First-principles data

formula	space group	functional	shortest interatomic distance [Å]
Y₄CuIn	P2₁/m	r2SCAN	2.710
Y₆ZnSe₅	C2/m	r2SCAN	2.797
ordered Cd₀.₈Zn₀.₂S₀.₆Se₀.₄	Cm	HSE06	2.356
BiIn₃Se₆	P2₁/m	r2SCAN	2.634
ZnAl₃	C2/m	PBEsol	2.762
Sc3Co2Si4	C2/m	r2SCAN	2.223
Ba₄PbAt₄	C2/m	HSE06	3.386
Pb3S2Se	C2/c	r2SCAN	2.956
LaYFe₂CGe₂	Cm	PBEsol	1.769
ordered YSc₀.₅Al₀.₅N₂	C2/m	PBEsol	2.174
LaMoO₄	C2/c	r2SCAN	1.850
CdSnZn₂Te₄	C2/m	r2SCAN	2.867
CsPdTe	C2/m	r2SCAN	2.609
Fe2Pd6Ag	C2/m	r2SCAN	2.534
Cs2TiF4Cl2	C2/m	PBEsol	1.855
Co₂PdNi₆	C2/m	PBEsol	2.417
double perovskite Sr₂CeIrO₆	-	PBEsol	1.988
Sr₂ZnPAs	P2₁/m	HSE06	2.279
Pd₄Au₂Cu₅	C2/m	r2SCAN	2.628
Ag₂Al	C2/c	r2SCAN	2.792
Zn₃SeTe₂	Cc	HSE06	2.484
ordered CaIrGa₀.₅Al₀.₅	C2/c	r2SCAN	2.487
Sr2ScBiO6	P21/c	HSE06	2.081
Ba₂Ag₂S₂Se	C2/m	HSE06	2.542
PdIn	C2/m	r2SCAN	2.681
Ba8Pt3Pd2	C2/m	r2SCAN	3.053
Ir₂MnTe₆	C2/m	r2SCAN	2.642
Hf₂N₂O	P2₁/m	HSE06	1.992
Cd4S3Se	C2/m	r2SCAN	2.697
ordered SrS₀.₈Se₀.₂	C2/m	HSE06	3.002
ordered In₀.₈Al₀.₂P₀.₄Sb₀.₆	C2	r2SCAN	2.399
Al2Ge2O7	P21/c	r2SCAN	1.709